Calculated properties

* O_i defect in amorphous In-Ga oxide, cation ratio In:Ga = 2:1, at a site where it rests at charge 0 as a peroxide ion, with O bonded to In at 2.18 Å, In at 2.23 Å, In at 2.26 Å, and O bonded to In at 2.17 Å, In at 2.43 Å, In at 2.56 Å, Fermi level at the conduction band minimum, against ½O2: DFT-r2SCAN (remark: a learned potential made the glass; not checked against measurements, and a related check on crystals missed; a single hole may be bound too weakly; one site in one model) ΔE$_f$ (charge -1) 0.61 eV
* LaPdAs (P63/mmc): DFT-r2SCAN lattice parameter a 4.405 Å, length of lattice vector c 8.013 Å